crystal, symmetry, system, theory, result
orthorhombic AlN3Sc2, Immm, -, GGA-PBEsol, calculated minimum direct band gap 1.569 eV
tetragonal Cd3Se4Zn, I-42m, -, PBE+D3(BJ), unit cell dimension a 6.397 Å; length of lattice vector c 9.165 Å; volumetric mass density 6.363 g cm⁻³; mean nearest-neighbour distance 2.621 Å; mean interlayer distance 4.582 Å
orthorhombic AlCu6Ti, Pmm2, "neutral Cu-on-Al antisite (Cu_Al), vs. pure elements, 32 atoms/cell", GGA-PBEsol, E_f 0.96 eV
monoclinic nickel metaphosphate, C2/c, "neutral Ni vacancy (V_Ni) (site 2 of 2), vs. pure elements, 36 atoms/cell", GGA-PBEsol, E_f 3.56 eV